Simulation summary

[LDA] nickel germanide in Pnma, using the NiSi cell parameters: density of states within about 0.2 eV of the Fermi level = 0.262 states/eV per atom
[revTPSS] Sr2TiNbO6 in P4/mmm, +3% biaxial strain in the (001) plane, other dimensions held: density of states within about 0.2 eV of the Fermi level = 0.232 states/eV per atom
[GGA-PBE] InNiCo in P3m1, (0001) plane strained biaxially by +2%: density of states within about 0.2 eV of the Fermi level = 0.998 states/eV per atom, spin polarisation near the Fermi level = -47.81 %, largest spin moment on one atom = 1.100 μB
[GGA-PBE] Ti2Hf2C3N in R-3m, +3% [0001] uniaxial strain, lateral dimensions fixed: density of states within about 0.2 eV of the Fermi level = 0.157 states/eV per atom, energy relative to the unstrained cell = 14.74 meV/atom, uniaxial stress, positive in tension = 13.93 GPa
[GGA-PBEsol] BiCuS3 in C2/m, external pressure of 6 GPa (remark: doubtful): density of states within about 0.2 eV of the Fermi level = 0.067 states/eV per atom
[GGA-PBEsol] W2MoN3 in P-6m2: density of states within about 0.2 eV of the Fermi level = 0.546 states/eV per atom
[GGA-PBE] Mn2SSe in P3m1 (remark: not the ground state; doubtful): density of states within about 0.2 eV of the Fermi level = 0.363 states/eV per atom, spin polarisation near the Fermi level = -37.42 %
[GGA-PBE] MnFe4 in I4/mmm (remark: doubtful): density of states within about 0.2 eV of the Fermi level = 0.944 states/eV per atom, spin polarisation near the Fermi level = 9.60 %, largest spin moment on one atom = 2.345 μB
[GGA-PBEsol] CoAuCu in P3m1: density of states within about 0.2 eV of the Fermi level = 0.939 states/eV per atom, largest spin moment on one atom = 1.710 μB
[GGA-PBEsol] NbZrO4 in P4/mmm: density of states within about 0.2 eV of the Fermi level = 0.717 states/eV per atom
[LDA] CaCd2 in Imma: density of states within about 0.2 eV of the Fermi level = 0.621 states/eV per atom
[revPBE] Au2InSb in P-6m2, using the InCu2Sb cell parameters: density of states within about 0.2 eV of the Fermi level = 0.275 states/eV per atom, mean Fermi velocity = 9.971 10⁵ m/s